Calculated properties

1. Pd2NiCo [P2/m]: GGA-PBEsol density 10.78 g/cm3, average nearest-neighbour interatomic distance 2.592 Å, Co–neighbour distance averaged over the 12 closest atoms 2.621 Å, Ni–neighbour distance averaged over the 12 closest atoms 2.621 Å
2. Ag2Na2Sb4Se7S [Cm]: GGA-PBEsol density 5.875 g/cm3, average nearest-neighbour interatomic distance 2.804 Å, cell length a 14.01 Å, lattice constant b 8.112 Å, cell parameter along the c axis 8.139 Å, conventional-cell β 125.4 °
3. Co10AgPd3 [Pm]: GGA-PBE density 9.616 g/cm3, average nearest-neighbour interatomic distance 2.493 Å, cell length a 4.540 Å, lattice constant b 2.621 Å, cell parameter along the c axis 14.83 Å, conventional-cell β 95.90 °
4. Ga2AlInAs2BiSb [Pm]: GGA-PBEsol density 5.712 g/cm3, average nearest-neighbour interatomic distance 2.535 Å, cell length a 7.407 Å, lattice constant b 4.275 Å, cell parameter along the c axis 7.416 Å, conventional-cell β 109.4 °
5. Al5BN6 [P-62m]: r2SCAN+rVV10 density 2.708 g/cm3, average nearest-neighbour interatomic distance 1.685 Å, cell length a 5.238 Å, cell parameter along the c axis 5.929 Å, B–neighbour distance averaged over the 3 closest atoms 1.517 Å, Al–neighbour distance averaged over the 3 closest atoms 1.796 Å
6. MgGeO3 (magnesium metagermanate) [C2/m]: GGA-PBE density 4.585 g/cm3, average nearest-neighbour interatomic distance 1.886 Å, cell length a 11.23 Å, lattice constant b 2.991 Å, cell parameter along the c axis 6.491 Å, conventional-cell β 105.6 ° [measured: MgGeO3 (ilmenite, R-3): density 4.97 g/cm³]
7. Ga5AlSbAs5 [P2]: r2SCAN meta-GGA density 5.083 g/cm3, average nearest-neighbour interatomic distance 2.473 Å, cell length a 5.750 Å, lattice constant b 5.752 Å, cell parameter along the c axis 9.079 Å, conventional-cell β 108.5 °
8. SeS (selenium monosulfide) [P2]: PBE+D3(BJ) density 3.820 g/cm3, average nearest-neighbour interatomic distance 2.194 Å, Se–neighbour distance averaged over the 2 closest atoms 2.311 Å, S–neighbour distance averaged over the 2 closest atoms 2.202 Å [measured: SeS (phase not stated): density 3.056 g/cm³ (273 K)]
9. Al4Y3LaO12 [Im-3m]: GGA-PBEsol density 5.765 g/cm3, average nearest-neighbour interatomic distance 2.003 Å, cell length a 7.407 Å, La–neighbour distance averaged over the 12 closest atoms 2.645 Å, Y–neighbour distance averaged over the 12 closest atoms 2.610 Å
10. Mg3CdS2Se2 [Cmm2]: GGA-PBEsol density 3.412 g/cm3, average nearest-neighbour interatomic distance 2.495 Å, cell length a 8.244 Å, lattice constant b 8.255 Å, cell parameter along the c axis 5.826 Å, Mg–neighbour distance averaged over the 4 closest atoms 2.508 Å
11. YScO3 (yttrium scandate) [R-3]: GGA-PBEsol density 4.699 g/cm3, average nearest-neighbour interatomic distance 2.104 Å, cell length a 5.522 Å, cell parameter along the c axis 14.60 Å, Sc–neighbour distance averaged over the 6 closest atoms 2.133 Å [measured: YScO3 (perovskite, Pnma): density 4.931 g/cm³ (from unit-cell volume)]
12. TiZrNiCoO6 [R3]: GGA-PBEsol density 5.587 g/cm3, average nearest-neighbour interatomic distance 1.969 Å, cell length a 5.166 Å, cell parameter along the c axis 13.61 Å, Ti–neighbour distance averaged over the 6 closest atoms 1.984 Å, Zr–neighbour distance averaged over the 6 closest atoms 2.107 Å
13. Ga2In2SbP3 [Cmm2]: DFT-LDA density 5.030 g/cm3, average nearest-neighbour interatomic distance 2.446 Å, cell length a 8.110 Å, lattice constant b 8.182 Å, cell parameter along the c axis 5.809 Å, In–neighbour distance averaged over the 4 closest atoms 2.575 Å
14. Ti2ZrHfS8 [P1]: GGA-PBE density 4.570 g/cm3, average nearest-neighbour interatomic distance 2.454 Å, cell length a 5.988 Å, lattice constant b 6.029 Å, cell parameter along the c axis 6.261 Å, Hf–neighbour distance averaged over the 7 closest atoms 2.599 Å
15. NiFeB2 [Pmc21]: GGA-PBEsol density 7.363 g/cm3, average nearest-neighbour interatomic distance 1.950 Å, cell length a 3.039 Å, lattice constant b 3.902 Å, cell parameter along the c axis 5.179 Å, Fe–neighbour distance averaged over the 7 closest atoms 2.103 Å
16. MoW3S5Te3 [Pm]: rev-vdW-DF2 density 7.799 g/cm3, average nearest-neighbour interatomic distance 2.489 Å, cell length a 5.659 Å, lattice constant b 3.301 Å, cell parameter along the c axis 13.58 Å, conventional-cell β 92.44 °